- Hf(CH3O)(MeCp)2(CH3) adsorbed on Si-terminated HfSi(210) (axes b < c < a): rev-vdW-DF2 zero-point energy change on adsorption (ΔZPE) 0.08 eV, Bader net charge Q_ads -0.22 e, ΔΦ (after minus before adsorption) at one adsorbate per 2.14 nm² -0.78 eV, highest-frequency harmonic mode of the adsorbate 3159 cm^-1
- AlH2(acac) adsorbed on Pt(111), acac: acetylacetonate: rev-vdW-DF2 zero-point energy change on adsorption (ΔZPE) -0.04 eV, Bader net charge Q_ads 0.08 e, ΔΦ (after minus before adsorption) at one adsorbate per 1.29 nm² -0.33 eV, highest-frequency harmonic mode of the adsorbate 3061 cm^-1
- Ni(iPr-amd)2 adsorbed on Ni/Si-terminated NiSi(010) (axes b < a < c), iPr-amd: N,N'-diisopropylacetamidinate: rev-vdW-DF2 (remark: the surface itself rearranges) zero-point energy change on adsorption (ΔZPE) 0.01 eV, Bader net charge Q_ads -1.27 e, ΔΦ (after minus before adsorption) at one adsorbate per 1.73 nm² -1.62 eV, highest-frequency harmonic mode of the adsorbate 3080 cm^-1
- AlH2F adsorbed on Al-terminated NiAl(100): rev-vdW-DF2 zero-point energy change on adsorption (ΔZPE) 0.06 eV, Bader net charge Q_ads -1.12 e, ΔΦ (after minus before adsorption) at one adsorbate per 1.0 nm² 0.74 eV, highest-frequency harmonic mode of the adsorbate 1508 cm^-1
- Ru(chd)(CO)3 adsorbed on Al/Ru-terminated RuAl(110), chd: 1,3-cyclohexadiene: rev-vdW-DF2 zero-point energy change on adsorption (ΔZPE) -0.05 eV, Bader net charge Q_ads -2.09 e, ΔΦ (after minus before adsorption) at one adsorbate per 1.77 nm² -0.34 eV, highest-frequency harmonic mode of the adsorbate 3109 cm^-1
- Cu(hfac)2 adsorbed on Al/Cu-terminated η2-CuAl(001) (axes b < c < a), hfac: hexafluoroacetylacetonate: rev-vdW-DF2 zero-point energy change on adsorption (ΔZPE) -0.06 eV, Bader net charge Q_ads -3.10 e, ΔΦ (after minus before adsorption) at one adsorbate per 1.48 nm² 0.83 eV, highest-frequency harmonic mode of the adsorbate 3140 cm^-1
- AlCp adsorbed on Al-terminated D023-ZrAl3(110): rev-vdW-DF2 zero-point energy change on adsorption (ΔZPE) 0.03 eV, Bader net charge Q_ads 0.03 e, ΔΦ (after minus before adsorption) at one adsorbate per 1.47 nm² -0.45 eV, highest-frequency harmonic mode of the adsorbate 3150 cm^-1
- CH3F(ads) on CoSi2(110) with Co/Si termination: rev-vdW-DF2 zero-point energy change on adsorption (ΔZPE) 0.03 eV, Bader net charge Q_ads -0.03 e, ΔΦ (after minus before adsorption) at one adsorbate per 1.21 nm² -0.50 eV, highest-frequency harmonic mode of the adsorbate 3057 cm^-1
- SiH3I(ads) on the mixed Sc–Si termination of ScSi(010) (unit cell edges c < a < b): rev-vdW-DF2 (remark: a pose with a barely broken bond is lower; some starts fell apart, so it may be short-lived) zero-point energy change on adsorption (ΔZPE) -0.05 eV, Bader net charge Q_ads -1.17 e, ΔΦ (after minus before adsorption) at one adsorbate per 1.16 nm² 0.79 eV, highest-frequency harmonic mode of the adsorbate 2059 cm^-1
- cyclo[CH(SiI3)CHCHCHCH] species on Si-terminated ZrSi2(021) (indexed in the c < a < b cell): rev-vdW-DF2 zero-point energy change on adsorption (ΔZPE) -0.01 eV, Bader net charge Q_ads -1.18 e, ΔΦ (after minus before adsorption) at one adsorbate per 0.92 nm² -0.52 eV, highest-frequency harmonic mode of the adsorbate 3016 cm^-1
- Ru(C2H5)Cp(CO)2 adsorbed on Ru(10-11): rev-vdW-DF2 (remark: some starts fell apart, so it may be short-lived) zero-point energy change on adsorption (ΔZPE) -0.13 eV, Bader net charge Q_ads -1.30 e, ΔΦ (after minus before adsorption) at one adsorbate per 1.59 nm² -0.49 eV